DFT results

With DFT (PBEsol), we obtain for Co3NiV2 in Cmmm (at p = 10 GPa) (remark: without LO-TO splitting) a highest optical phonon frequency at Γ of 332 cm-1.